Computed values

- CsRbPdH2 (space group R3m): DFT (PBEsol) theoretical VBM–CBM gap 2.02 eV